Q: What does r²SCAN give for the (100) surface of CaLaAl3O7 (P21) (ending in half a plane of La over Ca)?
A: The specific surface energy is 1.36 J/m².

Q: What does r²SCAN give for a (010)-oriented surface of magnesium pyrovanadate (Mg2V2O7) (P-1) (O-terminated, with O, O and Mg2V beneath)?
A: The specific surface energy is 0.67 J/m².

Task: estimate the r²SCAN result for a (101)-oriented surface of ZnErAsO (P4/nmm) (Er-terminated, with ZnO beneath).
Answer: specific surface energy 0.96 J/m²

Q: What does r²SCAN give for a (010)-oriented surface of cryolite-type sodium hexafluorogallate (F-terminated, with F beneath)?
A: The specific surface energy is 0.57 J/m².

Q: What does r²SCAN give for the (110) surface of VRh3 (Pm-3m) (ending in half a plane of Rh over VRh)?
A: The specific surface energy is 2.82 J/m².

Q: What does r2SCAN+rVV10 give for the (101) surface of BaMn2Bi2 (I4/mmm) (ending in half a plane of Ba over Mn)?
A: The specific surface energy is 0.79 J/m².

Q: What does r²SCAN give for a (100)-oriented surface of Fe2Sc3Si3 (Cmcm) (Fe2Sc3Si3-terminated, with Fe2Sc3Si3 beneath)?
A: The specific surface energy is 2.02 J/m².

Task: estimate the r²SCAN result for a (110)-oriented surface of Al4BaS7 (Pmn2_1) (Al-terminated, with S beneath).
Answer: specific surface energy 0.64 J/m²

Q: What does r2SCAN+rVV10 give for a (10-11)-oriented surface of trigonal antimony(III) iodide (I-terminated, with I and Sb beneath)?
A: The specific surface energy is 0.22 J/m².

Task: estimate the r²SCAN result for the (11-1) surface of Ba3Y2Cu2PtO10 (C2/m) (ending in O over BaCu).
Answer: specific surface energy 0.91 J/m²

Q: What does r²SCAN give for a (010)-oriented surface of W4Gd2O15 (P2_1/c) (terminated by half a layer of O, with O, O, W, O, half a layer of O and W beneath)?
A: The specific surface energy is 0.58 J/m².

Task: estimate the r²SCAN result for a (101)-oriented surface of pekovite (SrSi2B2O8) (terminated by half a layer of O, with Sr beneath).
Answer: specific surface energy 0.95 J/m²

Q: What does r2SCAN+U give for a (001)-oriented surface of monoclinic Mo8O23 (P2/c) (terminated by half a layer of O, with MoO, half a layer of O and 2 O beneath)?
A: The specific surface energy is 0.56 J/m².

Q: What does r2SCAN+rVV10 give for a (110)-oriented surface of ordered Mg0.2Cd0.8S (I-4) (terminated by half a layer of S, with Cd, S and Cd beneath)?
A: The specific surface energy is 0.92 J/m².

Task: estimate the r²SCAN result for a (001)-oriented surface of Ir2Ti2La (I4/mmm) (terminated by half a layer of La, with Ir beneath).
Answer: specific surface energy 1.65 J/m²

Q: What does r2SCAN+rVV10 give for a (110)-oriented surface of Bi4Sc5Te (I4/m) (terminated by half a layer of ScTe, with ScBi beneath)?
A: The specific surface energy is 0.92 J/m².

Task: estimate the r²SCAN result for a (100)-oriented surface of FeB-type PtNd (Pt-terminated, with Nd beneath).
Answer: specific surface energy 1.18 J/m²

Q: What does r²SCAN give for the (100) surface of Sc6Zn5Sn (Cmmm) (ending in Sc6Zn5Sn over Sc6Zn5Sn)?
A: The specific surface energy is 1.33 J/m².

Q: What does r2SCAN+rVV10 give for the (101) surface of RbGdTe4 (P4/nbm) (ending in Te over Te)?
A: The specific surface energy is 0.51 J/m².

Task: estimate the r²SCAN result for the (001) surface of ScMnFe (Imma) (ending in half a plane of Mn over Sc).
Answer: specific surface energy 2.07 J/m²

Q: What does r²SCAN give for a (101)-oriented surface of Al4Mo2Yb (I4/mmm) (terminated by 2 Al, with Mo beneath)?
A: The specific surface energy is 1.90 J/m².

Task: estimate the r2SCAN+U result for a (101)-oriented surface of manganese(IV) fluoride (MnF4) (I4_1/a) (terminated by 2 F (out of 3 F), with F, F (out of 3 F) and Mn beneath).
Answer: specific surface energy 0.24 J/m²

Q: What does r2SCAN+rVV10 give for a (010)-oriented surface of tin(II) sulfate (SnSO4) (P-1) (O-terminated, with O and Sn beneath)?
A: The specific surface energy is 0.34 J/m².

Task: estimate the r²SCAN result for the (001) surface of Mn3Ge5 (P-4n2) (ending in half a plane of MnGe2 over Mn).
Answer: specific surface energy 1.01 J/m²

Task: estimate the r²SCAN result for the (20-1) surface of La2MgCo (C2/m) (ending in La over Mg).
Answer: specific surface energy 0.52 J/m²

Task: estimate the r2SCAN+rVV10 result for a (111)-oriented surface of NaCl-type americium monoantimonide (terminated by half a layer of Am, with Sb beneath).
Answer: specific surface energy 1.35 J/m²

Q: What does r2SCAN+rVV10 give for a (110)-oriented surface of C10H10Cl4MnN2 (C2/c) (HCl-terminated, with Mn beneath)?
A: The specific surface energy is 0.30 J/m².

Q: What does r²SCAN give for a (100)-oriented surface of monoclinic monocalcium gallate (O-terminated, with Ca beneath)?
A: The specific surface energy is 1.00 J/m².

Q: What does r²SCAN give for the (20-1) surface of jeppeite (K2Ti6O13) (C2/m) (ending in K (out of KO) over O, O (out of KO) and Ti)?
A: The specific surface energy is 0.77 J/m².

Task: estimate the r2SCAN+U result for a (001)-oriented surface of SrVAs2O8 (C2/m) (terminated by half a layer of Sr, with O beneath).
Answer: specific surface energy 0.77 J/m²

Task: estimate the r²SCAN result for a (10-12)-oriented surface of V5P3 (P6_3/mcm) (P-terminated, with V beneath).
Answer: specific surface energy 1.59 J/m²

Task: estimate the r2SCAN+rVV10 result for a (120)-oriented surface of stannous oxide (SnO) (Pmn2_1) (O-terminated, with Sn beneath).
Answer: specific surface energy 0.54 J/m²